formula & space group & system & method & remark & result \\
\hline
pristine AlN(10-10) & - & C atom (bonded to 2 H, C and Ga; one of 2 alike) of intact adsorbed GaEt3, coverage 1.08 per nm² & HSE06 ΔSCF on r²SCAN+rVV10 geometries & not checked against measurements; at best metastable, as a reacted form is lower & CLS of C 1s relative to C bonded to 2 H, C and Ga in triethylgallium vapour -0.69 eV \\
hydroxylated α-Al2O3(0001) (15.3 bridging OH/nm²) & - & C atom (in a molecule with no bond to the surface; bonded to H and 2 N; C-N 1.33 to 1.34 Å) of intact adsorbed 1,2,4-triazole, coverage 0.73 per nm² & r²SCAN ΔSCF on r²SCAN+rVV10 geometries & not checked against measurements & core-level C 1s binding-energy shift (relative to C bonded to H and 2 N in gaseous triazole, 1.32 and 1.34 Å from its heavy neighbours) -1.49 eV; initial-state part of the C 1s shift (relative to C bonded to H and 2 N in gaseous triazole, 1.32 and 1.34 Å from its heavy neighbours) -0.58 eV; final-state (screening) part of the C 1s shift (relative to C bonded to H and 2 N in gaseous triazole, 1.32 and 1.34 Å from its heavy neighbours) -0.91 eV \\
α-cristobalite SiO2(101) with 4.9 single silanols per nm² & - & C atom (in C6H18N3Ta; bonded to 3 H and N; one of 6 alike) of the adsorbed product of the step O-Ta(NMe2)4* + H → O-Ta(NMe2)3* + HNMe2 (earlier: Ta(NMe2)5 binds at O-H and loses NMe2 as HNMe2), coverage 0.61 per nm² & r²SCAN ΔSCF on r²SCAN+rVV10 geometries & not checked against measurements; the product may have lower forms & carbon 1s core-level binding-energy shift relative to C bonded to 3 H and N in gaseous Ta[N(CH3)2]5 0.40 eV; initial-state part of the C 1s shift (relative to C bonded to 3 H and N in gaseous Ta(NMe2)5) 0.87 eV; final-state (screening) part of the C 1s shift (relative to C bonded to 3 H and N in gaseous Ta(NMe2)5) -0.47 eV \\
hydroxylated (-111) surface of monoclinic HfO2 with 2.3 terminal and 2.3 bridging OH groups per nm² & - & C atom (bonded to 2 H and 2 C; one of 2 alike) of intact adsorbed BuOH, coverage 0.76 per nm² & PBEsol ΔSCF on r²SCAN+rVV10 geometries & not checked against measurements & core-level C 1s binding-energy shift (relative to C bonded to 2 H and 2 C in gaseous BuOH, a mean over 2 such atoms) -0.03 eV \\
clean Mo(110) surface & - & C atom (bonded to 3 H and C; one of 2 alike) of intact adsorbed SiH3(NEt2), coverage 0.89 per nm² & RPBE ΔSCF on r²SCAN+rVV10 geometries & not checked against measurements; at best metastable, as a reacted form is lower; the hole is probably overscreened in this small cell; a charge-transfer final state, so the main line may lie higher & core-level C 1s binding-energy shift (relative to C bonded to 3 H and C in gaseous SiH3(NEt2), after adding the adsorbate-free surface's work function) -0.68 eV \\
Si(100)-(2×1), with one OH and one H on each dimer, and every OH on the same side of the row & - & C atom (in C12H31MoN4; bonded to N and 3 C; one of 2 alike) of reacted Mo(NtBu)2(NMe2)2 (turned into C12H31MoN4 (with H from the slab, on O)), coverage 0.42 per nm² & HSE06 ΔSCF on r²SCAN+rVV10 geometries & not checked against measurements; the surface is metastable, as it has a lower form; other products may be lower & core-level C 1s binding-energy shift (relative to C bonded to N and 3 C in gaseous Mo(NtBu)2(NMe2)2) -0.22 eV \\
β-Si3N4(0001) with 6.0 F and 6.0 NH per nm² & - & C atom (in C4H10Al; bonded to 3 H and C; one of 2 alike) of reacted AlEt3 (split into C4H10AlF (with F from the slab, on F) and C2H5 (on Si)), coverage 0.67 per nm² & r²SCAN ΔSCF on r²SCAN+rVV10 geometries & not checked against measurements; other products may be lower & shift in carbon 1s binding energy from that of carbon bonded to 3 H and one C in the gas-phase AlEt3 monomer -0.53 eV; initial-state component of the C 1s core-level binding energy shift, referenced to C bonded to 3 H and C in isolated gas-phase AlEt3 0.12 eV; carbon 1s shift, final-state (screening) part, relative to C bonded to 3 H and C in gaseous triethylaluminum -0.65 eV \\
4H-silicon carbide & P6_3mc & complex formed by Ge incorporated on the Si sublattice and Ge incorporated on the Si sublattice, 4H polytype, charge 0, on the Si site with 4 C at 1.89 to 1.90 Å, atom: C with 2 Si at 1.86 to 1.87 Å and 2 Ge at 1.94 to 1.95 Å, 1.9 Å from the defect & PBEsol ΔSCF on r²SCAN geometries & such values missed their lab check & C 1s binding energy shift with respect to the corresponding site in the pristine bulk 0.09 eV; C 1s XPS chemical shift vs. the mean of all carbon sites in the defect-free crystal 0.12 eV \\
bare Ge(100) p(2×2) surface with tilted dimers & - & C atom (in C2H6N; bonded to 3 H and N; one of 2 alike) of the adsorbed product of the step Ta(NMe2)5 → Ta(NMe2)4* + NMe2*, coverage 0.78 per nm² & HSE06 ΔSCF on r²SCAN+rVV10 geometries & not checked against measurements; the product may have lower forms & carbon 1s core-level binding-energy shift relative to C bonded to 3 H and N in gaseous Ta[N(CH3)2]5 -0.36 eV \\
Ru(0001) slab with H adatoms in threefold fcc sites at full monolayer coverage & - & C atom (in a molecule with no bond to the surface; bonded to N and 2 C) of intact adsorbed aniline, coverage 0.99 per nm² & r²SCAN ΔSCF on r²SCAN+rVV10 geometries & not checked against measurements; a charge-transfer final state, so the main line may lie higher & core-level C 1s binding-energy shift (relative to C bonded to N and 2 C in gaseous aniline, after adding the adsorbate-free surface's work function) -1.06 eV; final-state (screening) part of the C 1s shift (relative to C bonded to N and 2 C in gaseous aniline, after adding the adsorbate-free surface's work function) -1.85 eV \\
bare hexagonal La2O3(0001) & - & C atom (in C5H7O2; bonded to 3 H and C; one of 2 alike) of reacted acetylacetone (enol) (split into C5H7O2 (on La) and H (on O)), coverage 0.83 per nm² & r²SCAN ΔSCF on r²SCAN+rVV10 geometries & not checked against measurements; other products may be lower; a little less sure, as it converged slowly & ΔBE(C 1s) relative to the C bonded to 3 H and C in gaseous acacH, average of 2 such atoms -1.12 eV; final-state (screening) part of the C 1s shift (relative to C bonded to 3 H and C in gaseous Hacac, a mean over 2 such atoms) -1.18 eV \\
hydroxylated (-111) surface of monoclinic ZrO2 (2.3 terminal OH/nm², 2.3 bridging OH/nm², 2.3 H2O/nm²) & - & C atom (in C2H6In; bonded to 3 H and In; one of 2 alike) of the adsorbed product of the step O-H* + InMe3 → O-InMe2* + CH4, coverage 0.75 per nm² & HSE06 ΔSCF on r²SCAN+rVV10 geometries & not checked against measurements; the product may have lower forms & ΔBE(C 1s) vs. C bonded to 3 H and In in InMe3(g) -0.58 eV \\
clean c-TaN(100) with a distorted structure & - & C atom (in CH3; bonded to 3 H, and to Ta of the surface) of reacted CH3F (split into CH3 (on Ta) and F (on Ta)), coverage 0.65 per nm² & PBEsol ΔSCF on r²SCAN+rVV10 geometries & not checked against measurements; the thin slab distorts; the surface is metastable, as it has a lower form; the slab is probably too thin, so it may be 0.4 eV off; other products may be lower & C 1s CLS (reference: C bonded to 3 H and F in CH3F gas, WF of the adsorbate-free surface added) -6.91 eV \\
SiO2 on the polar faces of 4H-SiC & - & C atom (bonded to 4 Si at 1.87 to 2.01 Å; 2.9 Å from the defect's centre; 1.5 Å into the 4H-SiC from the interface at the Si face (0001) of 4H-SiC) at a C vacancy (charge 0; 3.8 Å into the 4H-SiC from the interface at the Si face (0001) of 4H-SiC) in a stack & r²SCAN ΔSCF on HSE06 geometries & atoms' shifts narrowly missed their lab check; one small model of the interface & change in the same atom's C 1s binding energy on introducing the defect 0.13 eV \\